Simulation summary

Within PBEsol on HSE06 geometries, interstitial Ni (Ni(i)) in 4H-SiC (4H polytype, charge +2, spin 1, about C3v symmetry, nucleus: C with 4 Si at 1.91 to 1.95 Å and 1 Ni at 2.26 Å, 2.26 Å from the atom with the most spin, mean of 3 alike) is found to have an isotropic ¹³C hyperfine coupling a of 17.8 MHz, an axial ¹³C hyperfine coupling b (A∥ = a + 2b) of 5.61 MHz and a net spin on the atom (in its Voronoi cell) of 0.097 electrons.